scalar-relativistic LDA run on Xe + Xe system (two neutral atoms in free space), lowest state found, referenced to the free atoms (remark: the same calculation in r2SCAN missed its lab check on noble gases' repulsion below 80 eV) finished: interaction energy (2.4 Å apart) = 5.070 eV, interaction energy (2.6 Å apart) = 2.747 eV, interaction energy (2.8 Å apart) = 1.430 eV, interaction energy (3 Å apart) = 0.699 eV, interaction energy (3.25 Å apart) = 0.244 eV, interaction energy (3.5 Å apart) = 0.050 eV